Computed values

## In2CoFe4 (space group R-3m)
DFT (r2SCAN) results
largest site-resolved magnetic moment: 2.86 μB
magnetization: 1.41 T
Fermi-level spin polarization magnitude: 47 %
energy change from FM to the most stable non-FM ordering: 94 meV per magnetic atom

## Al8Pd4Sr (space group I4/mmm)
r2SCAN+rVV10 results
volume: 16.4 A^3/atom

## In2Ba3O5Te (space group P4/mmm)
hybrid DFT (HSE06) results
net spin moment: 0.00 μB per atom

## chromatite (CrCaO4), neutral oxygen monovacancy
r2SCAN+rVV10 with the RPA's correction results
RPA-corrected E_vac (most electronegative element): 3.74 eV

## InGeTe2 (space group R-3m), (10-14) surface
DFT (r2SCAN) results
work function: 4.43 eV

## LiNbO2 (space group P63/mmc)
DFT (r2SCAN) results
G: 111 GPa
Young's modulus E: 272 GPa

## CrNb4Si3 (space group I4/mcm), (110) surface
DFT (r2SCAN) results
specific surface energy: 2.44 J/m^2

## MoCrP2 (space group Pmn21)
DFT (r2SCAN) results
net spin moment: 0.00 μB per atom

## Zr4Sb3 (space group I-43d)
DFT (r2SCAN) results
calculated band gap Eg: 0.00 eV

## PbTi3C2 (space group P63/mmc), (0001) surface
DFT (r2SCAN) results
specific surface energy: 1.32 J/m^2

## rock salt CaO
r2SCAN (on a learned potential's structures, which DFT didn't relax again where its forces were small, with any size correction from that potential's own relaxations) results
copper interstitial migration energy along the most favorable pathway: 0.124 eV

## TlP5 (space group Pmc21)
DFT (r2SCAN) results
high-frequency dielectric constant ε∞ (r2SCAN): 10.11

## MnBi2Te4 (space group R-3m)
r2SCAN+rVV10 results
exfoliation energy (E_exf): 18.9 meV/Å²

## Ga2CoO4 (space group P4122)
DFT (r2SCAN) results
volumetric mass density: 6.10 g/cc
signed distance to the hull of all other phases (positive above): 12 meV atom⁻¹
E_coh per atom: 4.94 eV atom⁻¹

## KPN2 (space group I-42d)
r2SCAN+rVV10 results
G: 59 GPa
Young's modulus E: 157 GPa

## Mg3Te2Se (space group Cmc21)
r2SCAN+rVV10 results
G: 14 GPa
Young's modulus E: 38 GPa